DFT results

Task: estimate the PBEsol result for Fe₃Co₈Pd (space group P2/m).
Answer: formation energy 0.0 eV per atom

Task: estimate the PBE result for W₃Hf₂Si₁₀ (space group C2/m) (remark: doubtful: it includes the strain energy of another functional's geometry).
Answer: formation energy -0.3 eV per atom

Q: What does SevenNet-0 (machine-learned potential) give for Hg₂STe (space group P3m1)?
A: The formation energy is -0.1 eV per atom.

Q: What does PBE give for Ag2CdGeSe4 (space group I-42m)?
A: The formation energy is -0.3 eV per atom.

Q: What does LDA give for NbMoCSi (space group P3m1)?
A: The formation energy is -0.3 eV per atom.

Task: estimate the PBE+D3(BJ) result for SnVS₂Se₂ (space group P-6m2).
Answer: formation energy -0.4 eV per atom

Q: What does rev-vdW-DF2 give for Re₃NbS₅Se₃ (space group P3m1)?
A: The formation energy is -0.5 eV per atom.

Q: What does PET-MAD-S 1.6 (machine-learned potential) give for In2GaAl2Sb5 (space group R3m)?
A: The formation energy is -0.2 eV per atom.